First-principles data

| crystal | space group | case | functional | remark | result |
|---|---|---|---|---|---|
| MgPdO3 | R-3, rhombohedral | Li incorporated on the Mg sublattice | the study of a defect (r²SCAN+rVV10, against HSE06's band edges, with one trapped carrier's self-interaction removed) | - | defect formation energy at mid-gap under the most favorable growth conditions 0.67 eV |
| (C16H17ONTe)(C16H17O2N) | P1 | (11-1) surface | r²SCAN+D4 | - | γ_surf 0.1 J/m² |
| Ti3WGe4Sb4(0 0 1) surface | P4/nmm, tetragonal | - | r²SCAN | - | γ_surf 0.7 J/m² |
| SrCaSi | Pnma, orthorhombic | - | PBEsol | - | ΔHf -0.5 eV/atom |
| LiCdAlTe3 | C2221, orthorhombic | - | HSE06 | - | calculated VBM–CBM gap 2.7 eV |
| HgCd2ZnO4 | I-4, tetragonal | - | HSE06 | - | calculated Eg^dir 0.63 eV; calculated E_gap with SO coupling 0.59 eV |
| SrGe(PO4)2 | C2/m | - | r²SCANh | - | calculated Eg^dir 6.56 eV; calculated density 4.00 g/cm^3; ΔE vs. competing phases -24 meV per atom |
| CuPdVO6 | P-421m, tetragonal | - | r²SCAN | - | magnetization M 0.0 μB per atom |
| Cs4Li4Cu2Ga2Se5S3 | C2, monoclinic | - | r²SCAN | - | volume 25 Å³/atom |
| SmScSeS2 | Pna21 | (110) surface | r²SCAN | 4f levels left out | VBM depth below vacuum 5.4 eV |
| Ti3Tc2Ru | Cmmm | - | r²SCAN | - | calculated density 8.33 g/cm^3; ΔE vs. competing phases 1 meV per atom; cohesive energy Ec 6.12 eV/atom; DOS at EF 0.82 per eV per atom |
| Y3Pt | Pnma, orthorhombic | - | r²SCAN | - | magnetization M 0.1 μB per atom |
| H2SiCO | Pnma, orthorhombic | - | r²SCAN+rVV10 | - | calculated density 2.00 g/cm^3; ΔE vs. competing phases 36 meV per atom; cohesive energy Ec 5.08 eV/atom |
| ZrRhGe(1 1 0) surface | F-43m, cubic | - | r²SCAN | - | γ_surf 1.5 J/m² |
| GaTaO4(0 0 1) surface | Pbcn, orthorhombic | - | r²SCAN | - | γ_surf 1.1 J/m² |
| Cu4TiTe2S2 | Fmm2, orthorhombic | - | HSE06 | - | ΔHf -0.6 eV/atom |
| RhPdP | Pnma, orthorhombic | - | r²SCAN | - | calculated density 9.64 g/cm^3; ΔE vs. competing phases -14 meV per atom; cohesive energy Ec 5.01 eV/atom; DOS at EF 0.18 per eV per atom |
| LiGa2PN4 | I-4, tetragonal | - | r²SCAN | - | bulk elastic modulus 181 GPa |
| Ni2PtCu2Al5 | R-3m | - | r²SCAN | - | bulk elastic modulus 162 GPa |
| Fe4Ni5Al10 | I4/m, tetragonal | - | PBEsol | - | bulk elastic modulus 171 GPa |
| Ba3Sc2Te2O12 | Pn-3m, cubic | - | HSE06 | - | calculated Eg^dir 4.47 eV |
| SrPbS2 | P4/mmm | - | r²SCAN+rVV10 | - | magnetization M 0.0 μB per atom |
| pseudobrookite-type Sc2TiO5 | - | - | HSE06 | - | calculated VBM–CBM gap 5.0 eV |
| MgTa2F12 | I41/amd, tetragonal | - | r²SCAN | - | calculated Eg^dir 6.66 eV |